Computed values

trigonal Se in P3121 / r²SCAN+D3(BJ) (remark: doubtful: two programs disagree under rev-vdW-DF2) / lattice thermal conductivity κ_⊥ (normal to c) at room temperature: 0.806 W m-1 K-1; vs experiment: thermal conductivity 1.31 W/(m K) (gray (trigonal), in the basal plane, 298 K)
Be2 Li2 P1 Sb1 in P4mm / DFT (r2SCAN) (remark: doubtful: two programs disagree under PBEsol) / lattice thermal conductivity κ_⊥ (normal to c) at room temperature: 4.285 W m-1 K-1
Cd3 Hg1 Mg2 Te6 in P3m1 / DFT (PBEsol) (remark: doubtful) / lattice thermal conductivity κ_⊥ (normal to c) at room temperature: 2.662 W m-1 K-1
Ag2 Mg1 S4 Sn1 in I-42m / DFT (PBEsol) (remark: doubtful) / lattice thermal conductivity κ_⊥ (normal to c) at room temperature: 1.273 W m-1 K-1 / average lattice thermal conductivity of the isotopically pure crystal at room temperature: 1.181 W m-1 K-1